| Crystal | Case | Functional | Remark | F-P distance at the transition state (a bond that the reaction breaks) [Å] |
|---|---|---|---|---|
| clean rutile-type GeO2(110) | etch step PF3(g) → F (on 1 Ge) + PF2 (on 1 O) (PF3 breaking its P-F bond), periodic slab with a lateral area of 1.07 nm² | r²SCAN+rVV10 | sensitive to the slab's thickness | 2.21 |